DFT results

Formula	Functional	Remark	per-path rate constant for adatom exchange with a surface atom at 25 °C [s⁻¹]	per-path rate constant for adatom exchange with a surface atom at 100 °C [s⁻¹]	per-path rate constant for adatom exchange with a surface atom at 250 °C [s⁻¹]	per-path rate constant for adatom exchange with a surface atom at 400 °C [s⁻¹]
a single Al adatom on Cu(100) under 1.5% of biaxial compression	transition-state theory on PBEsol with r2SCAN+rVV10's prefactor	not checked against measurements; the prefactor is assumed, and may be tenfold off	0.036	26	49000	3.2e+06